| compound | symmetry | method | remark | magnetic moment per atom [μ_B/atom] |
|---|---|---|---|---|
| Sc5ZrN4 | No. 12 | r2SCAN meta-GGA | - | 0.00 |
| ilmenite-type lithium tantalate | No. 148 | PBE0 | - | 0.00 |
| Hf2TiNbN4 | No. 166 | r2SCAN meta-GGA | - | 0.00 |
| Ni2PdO4 | No. 65 | r2SCAN+U | - | 0.00 |
| NdCoC2 | Cc | r2SCAN meta-GGA | 4f moments left out; the magnetic order is undecided | 0.00 |
| TlTiSe2 | No. 194 | GGA-PBEsol | - | 0.00 |
| Al4Rh2O9 | No. 193 | HSE06 hybrid DFT | - | 0.00 |
| orthorhombic indium vanadate | - | r2SCAN+rVV10 | - | 0.00 |